DFT (PBEsol) gives rhombohedral In1 Mg2 Pd3 [R3̄m] (remark: without LO-TO splitting) a maximum zone-center phonon frequency (no LO-TO splitting) of 303 cm-1.